r2SCAN gives an O atom (bonded to 2 In and 1 Ga; 3.90 Å from the defect) at an O vacancy (charge 0; the missing O was bonded to 2 Ga and 1 Zn; nearest metals Zn at 1.4 Å, Ga at 1.6 Å, Ga at 2.6 Å, Ga at 3.2 Å and Zn at 3.5 Å) in amorphous InGaZnO4 (cooled at 3 K/ps) (remark: not checked against measurements; a learned potential made the glass; with the core hole its sign may differ) an initial-state O 1s binding-energy shift (relative to its element's mean in the defect-free film) of -0.66 eV and an initial-state O 1s binding-energy shift (relative to the same atom without the defect) of -0.01 eV.